Calculations on KAgC2 in P4/mmm with r²SCAN yield an average volume per atom of 23.9 Å³ per atom.
With PBEsol, quasi-harmonic to first order, we obtain for NaCl-type PrBi an α_L (directional mean, 300 K, PBEsol) of 10.9 ppm/°C, a mean linear CTE (300–1000 K, PBEsol) of 11.1 ppm/°C, a mode-averaged Grüneisen parameter at room temperature calculated with the PBEsol functional of 1.49 and a PBEsol thermal pressure coefficient at room temperature of 1.80 MPa/K.
Calculations on Nb5Sb4 in I4/m with r²SCAN yield a calculated density of 8.18 g/cm3, a decomposition energy ΔE_d (compound minus competing phases) of -24 meV/atom, an E_coh of 5.07 eV/atom and a DOS at the Fermi level of 0.46 per eV per atom. In experiments on it, the density is 8.17 g/cm³.
With r²SCAN, we obtain for SrGeN2 in I-42d a mean LO-phonon energy E_LO of 58 meV.
With crystal optics for second-harmonic generation (r²SCAN's bands, shifted to HSE06's gap), we obtain for SD-Li2PO2N (wavelength: 532) a spatial walk-off in the optimum phase-matching direction for SHG of 532 nm light of 1.4 °, a 532 nm birefringence of 0.114 and a minimum phase-matchable second-harmonic wavelength λ_SH of 190 nm.
With HSE, we obtain for CaZn3O4 in I-42m a net spin moment of 0.00 μB per atom.
Calculations on SrAs2O6 in P-31m with r²SCAN+rVV10 yield a calculated density of 4.99 g/cm3, a decomposition energy ΔE_d (compound minus competing phases) of -97 meV/atom and an E_coh of 4.79 eV/atom.
Calculations on YSeS in Cmcm with r²SCAN+rVV10 yield a net spin moment of 0.00 μB per atom.